DFT results

compound & space group & functional & result \\
\hline
BaPtH4 & Immm & r2SCAN meta-GGA & electron m* (∥ a) 0.23 mₑ; m$_e$*[010] 0.37 mₑ; electron effective mass along the c axis 0.67 mₑ \\
Rb4Pb9 & P21/m & r2SCAN meta-GGA & m$_e$*[010] 0.70 mₑ; electron effective mass at 24° from [10−1] 0.94 mₑ; electron effective mass at 5° from [101] 1.3 mₑ \\
triclinic C$_{12}$H$_{18}$O$_7$ & P-1, No. 2 & r2SCAN+rVV10 & effective electron mass at 5° to the a direction 2.9 mₑ; conduction-band effective mass at 6° to the b direction 6.5 mₑ \\
orthorhombic Li$_5$(PO$_4$)F$_2$ & Amm2, No. 38 & r2SCAN meta-GGA & electron effective mass along the c axis 0.64 mₑ; m$_e$*[010] 0.75 mₑ; electron m* (∥ a) 0.76 mₑ \\
ZnGa2Cl6 & C2/c & r2SCAN+rVV10 & effective mass of electrons at an angle of 6° to the normal of the (100) plane 1.4 mₑ; electron m* at 6° relative to the c axis 1.5 mₑ; m$_e$*[010] 1.7 mₑ \\
Cs2GdYTe4 & P-3m1 & r2SCAN+rVV10 & m$_e$* (∥ ab) 0.52 mₑ; electron effective mass along the c axis 0.64 mₑ \\
rhombohedral CaRh$_2$TeO$_6$ & R3, No. 146 & r2SCAN meta-GGA & m$_e$* (∥ ab) 1.5 mₑ; electron effective mass along the c axis 1.4 mₑ \\
C16H12ClNO3 & P-1 & r2SCAN+rVV10 & electron effective mass along [110] 4.3 mₑ; electron effective mass at 5° from [1−10] 16 mₑ \\